## amorphous InGaZnO4 of low density (5.53 g/cm³), In atom (bonded to 6 O at 2.14 to 2.34 Å), defect-free, quenched sample 1
r²SCAN results
remark: such values missed their lab check, which had only other elements; a learned potential made the glass
¹¹⁵In quadrupole coupling C_Q (eQV_zz/h): -155 MHz
quadrupolar asymmetry: 0.56